Computed values

Compound & System & Method & Remark & Result \\
\hline
H-covered Si(001)-2×1, with its top two layers of Ge & reaction H* + H* → H2(g) (recombinative desorption) with one atom from each of two neighbouring top atoms that aren't dimerised (GeH-H and GeH-H), surface cell area 2.36 nm² & transition-state theory on RPBE//r2SCAN+rVV10 & r2SCAN+rVV10 missed its lab check on barriers; a lower path may exist & log10 of the rate constant of crossing the barrier in s⁻¹ (400 °C) 0.9; log10 of the rate constant of crossing the barrier in s⁻¹ (600 °C) 4.0; log10 of the rate constant of crossing the barrier in s⁻¹ (800 °C) 6.0; log10 of the rate constant of crossing the barrier in s⁻¹ (1000 °C) 7.3 \\
otherwise Cl-covered Si(001)-2×1 & reaction AsH3(g) → AsH2* + H* (dissociative adsorption) at the two atoms of one dimer (bare Si and bare Si), 2.36 nm² cell & transition-state theory on HSE06-D3(BJ)//r2SCAN+rVV10 with a ωB97M-V cluster correction & r2SCAN+rVV10 missed its lab check on barriers & log10 of the rate constant of crossing the barrier in s⁻¹ (from the adsorbed state, 1000 °C) 9.7 \\